Calculated properties

At the r2SCAN level, a normal Si-Si bond in the near-interface region of SiO2 on (001)-oriented Si (model 3) (1.5 Å into Si from interface 1, site bonded to 1 O and 3 Si) (remark: one site in one model; one charge is only metastable; the same calculation in HSE06 missed its lab check) shows a +2/0 CTL with respect to the VBM of Si of -0.91 eV.
According to HSE06, interstitial H near the Si4O5N2/Si(001) interface (8.2 Å into Si from interface 2, 2 Si bonds at q = +1, 1 Si bonds at q = -1) (remark: one site in one model; a metastable level; this method missed its lab check) has a +1/0 CTL with respect to the VBM of Si of 0.91 eV, an EC − Et (+1/0, Si) of 0.22 eV, an ε(+1/0) − E_VBM, a-Si4O5N2 of 3.09 eV, an energy from the +1/0 transition level up to the amorphous Si4O5N2 CBM of 2.91 eV, a 0/-1 CTL with respect to the VBM of Si of 0.76 eV and an EC − Et (0/-1, Si) of 0.37 eV.